{"compound": "non-crystalline Al2O3 with 7.2 surface OH groups per square nanometer", "system": "reaction nPrCOOH → C4H7O2* + H* (nPrCOOH = butanoic acid), simulation cell cross-section 1.11 nm²", "method": "r2SCAN+rVV10", "remark": "one patch of a glass that a learned potential made; the slab has a lower form", "dTS(H–O) of the bond formed in the reaction [Å]": 1.24, "dTS(O–H) of the bond cleaved in the reaction [Å]": 1.19, "minimum possible magnitude of the transition state's imaginary frequency [1/cm]": 320}